Simulation summary

crystal  system  theory  remark  transition-state energy (relative to the separated reactants) [eV]
amorphous Al2O3 with 7.2 OH per nm²  reaction SiHCl3 → SiHCl2* + Cl*, 1.11 nm² cell  ωB97M-V//r²SCAN+rVV10  r2SCAN+rVV10 missed its lab check on barriers; one patch of a glass that a learned potential made; other bonds change too; the slab has a lower form  -0.98